First-principles data

Q: What does r²SCAN-D4//ωB97X-D3(BJ) give for the gas-phase protolysis TaH3Cp2 + CH3OH → TaH3(CH3O)Cp + CpH (remark: the same calculation in ωB97M-V missed its lab check on activation energies)?
A: The activation enthalpy at 298 K (from separated reactants, singlet path) is 111.0 kJ/mol.